According to HSEsol, ordered Ca$_{4}$Sn$_{0.5}$Ge$_{0.5}$P in I4/mmm, no. 139 (at 3 GPa) has a DOS within ~0.4 eV of E$_{F}$ of 0.313 states/eV per atom.

At the HSE06 level, RbKLiP in P6$_{3}$mc, no. 186 shows an atomic volume of 31.3 A^3/atom.